DFT results

compound, space group, functional, E_f [eV per atom]
CdHgSe2, P4/mmm, WC, -0.4